r2SCAN run on cubic perovskite CsCaF3 (Pm-3m) finished: theoretical density = 4.15 g/cm³, energy above the convex hull of competing phases = -22 meV atom⁻¹, atomisation energy per atom = 4.82 eV per atom
HSE06 run on CdAg2O4 (Pbcm) finished: calculated E_gap = 1.57 eV